Within r2SCAN+U, Fe$_2$Li$_3$Na$_5$O$_{10}$ (P$\bar{1}$) is found to have an E$_f$ of -1.53 eV per atom. Bi$_2$MgSrCs$_2$ (Pccm) was studied in HSE, where its calculated energy gap equals 1.16 eV. CrBaSiS$_4$ (I$\bar{4}$) was studied in r2SCAN+rVV10, where its volume per atom equals 24.5 A^3/atom. Within PBE0, MgB$_2$O$_4$ (C2) is found to have a net spin moment of 0.00 Bohr magnetons per atom.